Ru(0001) with O adatoms occupying 25% of the hcp hollow sites in a (2×2) array, reaction [C4H9S]* + MoO2Cl2 → Cl* + [C4H9S]MoO2Cl at a full inhibitor layer of butanethiol (bound by BuSH → C4H9S* + ½ H2; 5.7 per nm²), less one molecule per cell,, supercell area of 1.76 nm² by r2SCAN+rVV10 (remark: not checked against measurements; the reference layer relaxed to a lower form) → reaction energy from the separated reactants to the adsorbed products -0.67 eV, reaction energy between isolated reactants and isolated products 1.11 eV
0.50 ML O/Mo(110) in the (2×1) phase (3-fold hollow sites), MoO2Cl2 adsorbed on a full inhibitor layer of butanethiol (bound by BuSH → C4H9S* + ½ H2; 5.0 per nm²), less one molecule per cell,, 1.82 nm² slab cell, gas phase at 10 Pa by transition-state theory on optB88-vdW//r2SCAN+rVV10 (remark: not checked against measurements; the reference layer relaxed to a lower form; with estimated vibrations) → log10 of the equilibrium site occupancy (fraction of sites) by the intact molecule at 400 °C, neglecting reactions -7.8
amorphous HfO2 with 6.7 OH per nm², tris(methylcyclopentadienyl)yttrium adsorbed on a full inhibitor layer of aniline (bound by aniline + OH* → C6H6N* + H2O; 4.2 per nm²), less one molecule per cell,, 1.19 nm² cell by r2SCAN+rVV10 (remark: not checked against measurements; one patch of a glass that a learned potential made) → adsorption energy for molecular (undissociated) adsorption, negative if favorable -0.99 eV
bare TiN(100), reaction GaMe3 → GaMe2* + Me* (GaMe3 = trimethylgallium) at a full inhibitor layer of aniline (bound by aniline → C6H6N* + ½ H2; 4.5 per nm²), less one molecule per cell,, 1.78 nm² cell, gas at 10 Pa by transition-state theory on r2SCAN+rVV10 (remark: not checked against measurements; from a constrained structure, not a true saddle; with estimated vibrations) → k$_{B}$ T² d ln k/dT for the reaction from the adsorbed state at 250 °C 0.35 eV, log10(A / s⁻¹) for the reaction from the adsorbed state at 250 °C 10.6, log10 of the forward rate constant from the adsorbed state (s⁻¹) at 250 °C 7.3, log10 of the rate constant of the reverse reaction in s⁻¹ at 250 °C 12.1, log10 of the site-normalised forward rate (s⁻¹) at 250 °C, reverse step neglected 2.3
clean Cu(100), tetrakis(dimethylamido)hafnium adsorbed on a full inhibitor layer of butanethiol (bound by BuSH → C4H9S* + ½ H2; 5.9 per nm²), supercell area of 1.01 nm² by rev-vdW-DF2//r2SCAN+rVV10 (remark: not checked against measurements) → adsorption energy for molecular (undissociated) adsorption, negative if favorable -0.61 eV
W(110), with half a layer of O in threefold hollows (2×1), HfCl4 adsorbed on a full inhibitor layer of aniline (bound by aniline → C6H6N* + ½ H2; 3.5 per nm²), 1.70 nm² cell by r2SCAN+rVV10 → minimum Hf(molecule)–C(inhibitor) distance 2.91 Å, precursor Hf height relative to the top of the undisturbed layer (highest heavy atom) 2.6 Å, Bader net charge of the adsorbate -0.05 e
β-Si3N4(0001) with 6.0 OH and 6.0 NH per nm², carrying the product of O-H* + Mo(NMe2)4 → O-Mo(NMe2)3* + HNMe2, reaction Mo(NMe2)3* + H2 → MoH(NMe2)2* + HNMe2, 1.50 nm² slab cell, gas phase at 10 Pa by transition-state theory on ωB97M-V//r2SCAN+rVV10 (remark: not checked against measurements; a bond of the adsorbed molecule is much longer than in the gas; the precursor's own reaction is doubtful; the slab has a lower form) → k$_{B}$ T² d ln k/dT for the reaction from the adsorbed state at 250 °C 0.83 eV, log10 of the forward rate constant from the adsorbed state (s⁻¹) at 250 °C 5.4
a-SiO$_{2}$ with a surface OH coverage of 4.1 per nm², dicarbonyl(cyclopentadienyl)cobalt adsorbed on a full inhibitor layer of acetic acid (bound by AcOH + OH* → C2H3O2* + H2O; 3.4 per nm²), 1.45 nm² slab cell, gas phase at 10 Pa by transition-state theory on HSE06-D3(BJ)//r2SCAN+rVV10 (remark: not checked against measurements; one patch of a glass that a learned potential made; the slab has a lower form; with estimated vibrations) → log10 of the equilibrium site occupancy (fraction of sites) by the intact molecule at 250 °C, neglecting reactions -7.7